DFT results

Formula, System, Method, Hirshfeld spin population on each carbonyl ligand
gaseous CoMe(CO)3⁺, "doublet, cation of: tricarbonyl(methyl)cobalt", ωB97X-D3(BJ), -0.01